Q: What does PBEsol ΔSCF on r²SCAN+rVV10 geometries give for a Cd atom (bonded to 2 C) of gaseous dimethylcadmium (CdMe2) (molecule in vacuo) (remark: its lab check passed, but lacked some of these elements; its calibration, in a metal, may not carry over)?
A: The Cd 3d5/2 XPS binding energy on the vacuum scale with single-line experimental calibration is 411.82 eV.